Calculated properties

[RPBE at r²SCAN's lattice] IGZO (P2/m), pair made of Al on the Zn site and interstitial O, Ga/Zn row ordering, q = -1, point group C1 (remark: further local modes may be missing): average distance between the defect Al and its 2 neighbouring O atoms in a supercell of 84 lattice sites sampled at a single k-point = 1.780 Å